Simulation summary

- CaFeO$_{6}$Sn$_{2}$ (P4$_{2}$/nmc), at T = 600 K: r2SCAN+U median free path ℓ of the phonons that carry heat 11 nm, median phonon group velocity (heat-carrying modes) 3.5 km s⁻¹, median relaxation time of heat-carrying phonons 3.5 ps
- Ca3Si2As4 (C2/c), at 600 K: r²SCAN median free path ℓ of the phonons that carry heat 18 nm, median phonon group velocity (heat-carrying modes) 2.6 km s⁻¹, median relaxation time of heat-carrying phonons 6.1 ps
- chalcopyrite AgGaSe$_{2}$ (I$\bar{4}$2d), at T = 300 K: r²SCAN median free path ℓ of the phonons that carry heat 8.7 nm, median phonon group velocity (heat-carrying modes) 1.4 km s⁻¹, median relaxation time of heat-carrying phonons 5.4 ps
- MnS$_{6}$Te$_{2}$ (C2/m), at T = 600 K: r2SCAN+rVV10 median free path ℓ of the phonons that carry heat 10 nm, median phonon group velocity (heat-carrying modes) 2.4 km s⁻¹, median relaxation time of heat-carrying phonons 3.7 ps
- Ag2FeSnSe4 (Pmn21), at 300 K: r2SCAN+rVV10 median free path ℓ of the phonons that carry heat 13 nm, median phonon group velocity (heat-carrying modes) 1.3 km s⁻¹, median relaxation time of heat-carrying phonons 10 ps
- CdO (R3m), at T = 300 K: r²SCAN median free path ℓ of the phonons that carry heat 26 nm, median phonon group velocity (heat-carrying modes) 1.8 km s⁻¹, median relaxation time of heat-carrying phonons 14 ps
- AsOSrZn (P$\bar{3}$m1), at T = 300 K: r²SCAN median free path ℓ of the phonons that carry heat 64 nm, median phonon group velocity (heat-carrying modes) 2.5 km s⁻¹, median relaxation time of heat-carrying phonons 23 ps
- AgBaS$_{3}$Y (Cmcm), at T = 300 K: r²SCAN median free path ℓ of the phonons that carry heat 14 nm, median phonon group velocity (heat-carrying modes) 2.2 km s⁻¹, median relaxation time of heat-carrying phonons 7.9 ps
- SrCrF4 (I4/mcm), at 300 K: r2SCAN+U median free path ℓ of the phonons that carry heat 30 nm, median phonon group velocity (heat-carrying modes) 2.6 km s⁻¹, median relaxation time of heat-carrying phonons 10 ps
- TiAl3-type InPd$_{3}$, at T = 300 K: r²SCAN median free path ℓ of the phonons that carry heat 6.6 nm, median phonon group velocity (heat-carrying modes) 2.1 km s⁻¹, median relaxation time of heat-carrying phonons 2.8 ps
- CaMg$_{2}$O$_{6}$Te (R3), at T = 600 K: r²SCAN median free path ℓ of the phonons that carry heat 16 nm, median phonon group velocity (heat-carrying modes) 3.8 km s⁻¹, median relaxation time of heat-carrying phonons 3.5 ps
- Ca2Fe2O5 (Pnma), at 600 K: r2SCAN+U median free path ℓ of the phonons that carry heat 10 nm, median phonon group velocity (heat-carrying modes) 3.5 km s⁻¹, median relaxation time of heat-carrying phonons 3.0 ps
- Ca$_{3}$MnNiO$_{6}$ (R$\bar{3}$c), at T = 300 K: r2SCAN+U median free path ℓ of the phonons that carry heat 21 nm, median phonon group velocity (heat-carrying modes) 3.9 km s⁻¹, median relaxation time of heat-carrying phonons 4.8 ps
- A15 RhV$_{3}$, at T = 600 K: r²SCAN median free path ℓ of the phonons that carry heat 28 nm, median phonon group velocity (heat-carrying modes) 2.5 km s⁻¹, median relaxation time of heat-carrying phonons 13 ps
- Nb$_{2}$NiS$_{4}$Se$_{2}$ (C2/m), at T = 600 K: r2SCAN+rVV10 median free path ℓ of the phonons that carry heat 39 nm, median phonon group velocity (heat-carrying modes) 2.9 km s⁻¹, median relaxation time of heat-carrying phonons 11 ps
- γ-CuMoO$_{4}$, at T = 600 K: r²SCAN median free path ℓ of the phonons that carry heat 12 nm, median phonon group velocity (heat-carrying modes) 2.7 km s⁻¹, median relaxation time of heat-carrying phonons 3.6 ps
- CaMg$_{2}$O$_{7}$Ti$_{2}$ (Cmc2$_{1}$), at T = 300 K: r²SCAN median free path ℓ of the phonons that carry heat 22 nm, median phonon group velocity (heat-carrying modes) 4.2 km s⁻¹, median relaxation time of heat-carrying phonons 4.4 ps
- Cu$_{2}$Ge$_{4}$O$_{13}$Sc$_{2}$ (P2$_{1}$/m), at T = 300 K: r²SCAN median free path ℓ of the phonons that carry heat 58 nm, median phonon group velocity (heat-carrying modes) 2.6 km s⁻¹, median relaxation time of heat-carrying phonons 14 ps
- ordered Ga$_{0.875}$Al$_{0.125}$P (F$\bar{4}$3m), at T = 600 K: r²SCAN median free path ℓ of the phonons that carry heat 270 nm, median phonon group velocity (heat-carrying modes) 3.2 km s⁻¹, median relaxation time of heat-carrying phonons 83 ps
- GaO$_{6}$Tb$_{3}$ (Cmc2$_{1}$), at T = 600 K: r²SCAN median free path ℓ of the phonons that carry heat 29 nm, median phonon group velocity (heat-carrying modes) 2.7 km s⁻¹, median relaxation time of heat-carrying phonons 8.7 ps
- Mg$_{6}$O$_{8}$Sn (Fm$\bar{3}$m), at T = 600 K: r²SCAN median free path ℓ of the phonons that carry heat 23 nm, median phonon group velocity (heat-carrying modes) 4.6 km s⁻¹, median relaxation time of heat-carrying phonons 3.5 ps
- ordered In$_{0.125}$Al$_{0.875}$N (Cm), at T = 600 K: r²SCAN median free path ℓ of the phonons that carry heat 120 nm, median phonon group velocity (heat-carrying modes) 4.6 km s⁻¹, median relaxation time of heat-carrying phonons 29 ps
- BaZn3Sn4O12 (Im-3), at 300 K: r²SCAN median free path ℓ of the phonons that carry heat 27 nm, median phonon group velocity (heat-carrying modes) 2.9 km s⁻¹, median relaxation time of heat-carrying phonons 7.9 ps
- Ba2NiFe10Sn2O22 (P-3m1), at 600 K: r2SCAN+U median free path ℓ of the phonons that carry heat 21 nm, median phonon group velocity (heat-carrying modes) 2.9 km s⁻¹, median relaxation time of heat-carrying phonons 5.4 ps
- Bi$_{2}$CoO$_{8}$Ru (Cmmm), at T = 300 K: r2SCAN+U median free path ℓ of the phonons that carry heat 45 nm, median phonon group velocity (heat-carrying modes) 2.9 km s⁻¹, median relaxation time of heat-carrying phonons 14 ps
- Ca$_{2}$N$_{2}$Ni (I4/mmm), at T = 300 K: r²SCAN median free path ℓ of the phonons that carry heat 33 nm, median phonon group velocity (heat-carrying modes) 3.3 km s⁻¹, median relaxation time of heat-carrying phonons 9.4 ps
- Cr$_{4}$Se$_{8}$Sn (F$\bar{4}$3m), at T = 300 K: r²SCAN median free path ℓ of the phonons that carry heat 100 nm, median phonon group velocity (heat-carrying modes) 2.0 km s⁻¹, median relaxation time of heat-carrying phonons 37 ps
- FeNb$_{2}$PtSn$_{2}$ (I$\bar{4}$2d), at T = 300 K: r²SCAN median free path ℓ of the phonons that carry heat 82 nm, median phonon group velocity (heat-carrying modes) 2.5 km s⁻¹, median relaxation time of heat-carrying phonons 25 ps
- Zr2FePtBi2 (#122), 600 K: r²SCAN median free path ℓ of the phonons that carry heat 29 nm, median phonon group velocity (heat-carrying modes) 2.1 km s⁻¹, median relaxation time of heat-carrying phonons 12 ps
- stannite Cu$_{2}$MnSe$_{4}$Sn (I$\bar{4}$2m), at T = 300 K: r²SCAN median free path ℓ of the phonons that carry heat 150 nm, median phonon group velocity (heat-carrying modes) 2.1 km s⁻¹, median relaxation time of heat-carrying phonons 69 ps
- Ca$_{3}$Fe$_{2}$N$_{4}$ (Imm2), at T = 300 K: r²SCAN median free path ℓ of the phonons that carry heat 15 nm, median phonon group velocity (heat-carrying modes) 2.9 km s⁻¹, median relaxation time of heat-carrying phonons 5.5 ps
- Ba2Sr(BO3)2 (R-3m), at 300 K: r²SCAN median free path ℓ of the phonons that carry heat 6.7 nm, median phonon group velocity (heat-carrying modes) 2.2 km s⁻¹, median relaxation time of heat-carrying phonons 3.1 ps